Simulation summary

Crystal  Case  Functional  Remark  Result
2H-tungsten(IV) sulfide  C incorporated on the S sublattice next to a W vacancy defect (C_S–v_W), 2H polytype, experimental lattice constants, charge state 0  DFT-r2SCAN  such values missed their lab check, which had only other elements  initial-state S 2p binding-energy shift from the perfect crystal (one atom 1.5 Å from the defect's centre) 0.99 eV; initial-state S 2p binding-energy shift from the perfect crystal (one atom 2.2 Å from the defect's centre) -0.27 eV; initial-state S 2p binding-energy shift from the perfect crystal (one atom 2.5 Å from the defect's centre, the lower in value of 2 sorts there) -0.95 eV; initial-state S 2p binding-energy shift from the perfect crystal (one atom 2.5 Å from the defect's centre, the higher in value of 2 sorts there) 1.02 eV; initial-state S 2p binding-energy shift from the perfect crystal (one atom 2.8 Å from the defect's centre) 0.89 eV; initial-state W 4f binding-energy shift from the perfect crystal (mean over 2 atoms 3.0 Å from the defect's centre) -0.32 eV
A-type lanthanum sesquioxide  Y incorporated on the La sublattice (Y_La), N↑ − N↓ equivalent to 0 μB at q = 0 and 1 μB at q = -1  HISS  from an extrapolated curve; such barriers missed their lab check, and real ones can be far lower  classical capture barrier from the configuration-coordinate curves (electron capture at charge 0) 0.19 eV; Marcus capture barrier (electron capture at charge 0) 0.20 eV